Computed values

At the r2SCAN level, SnSi7 in P-4m2, no. 115 (on the lattice of GeSi7) shows a theoretical bandgap energy of 0.31 eV.
According to PBE, EuCaMn4P4 in P2/m, no. 10 has a highest spin magnetic moment among all atomic sites of 6.417 Bohr magnetons.
According to r2SCAN, LaFe3B4O12 in R32 (+1.5% biaxial strain in the (0001) plane, other dimensions held) (remark: not the ground state; doubtful) has an effective mass of electrons of 7.38 m₀.
At the PBE0 level, LaSc3N4 in Cmmm, no. 65 (on the lattice of YSc3N4) shows a theoretical bandgap energy of 1.14 eV.